Calculated properties

Compound; Space group; Case; Functional; Remark; Result
Pt3NiSi4 (010) surface; P2_1/m; slab thickness = 7.1 Å; r2SCAN; -; density of states within about 0.2 eV of the Fermi level 0.335 states/eV per atom
WAl12 (001) surface; Im-3; slab thickness = 11.3 Å; PBEsol; doubtful: the k-mesh, or the interpolation on it, may be too coarse; density of states within about 0.2 eV of the Fermi level 0.439 states/eV per atom
BaRu2P2; I4/mmm; -; r2SCAN; -; density of states within about 0.2 eV of the Fermi level 0.311 states/eV per atom
HfNbN2 (11-20) surface; P-6m2; slab thickness = 4.6 Å; PBE; -; density of states within about 0.2 eV of the Fermi level 0.732 states/eV per atom
Co (110) surface; Fm-3m; slab thickness = 3.7 Å; PBE; -; "density of states within about 0.2 eV of the Fermi level 1.501 states/eV per atom; spin polarisation near the Fermi level -79.70 %; largest spin moment on one atom 1.872 μB"
TiS2; P-3m1; -; r²SCAN+rVV10; doubtful; density of states within about 0.2 eV of the Fermi level 0.108 states/eV per atom
PdZnAl4 (100) surface; I422; slab thickness = 12.4 Å; LDA; doubtful; density of states within about 0.2 eV of the Fermi level 0.402 states/eV per atom
CoNiRu (010) surface; Imm2; slab thickness = 5.3 Å; PBEsol; -; density of states within about 0.2 eV of the Fermi level 1.774 states/eV per atom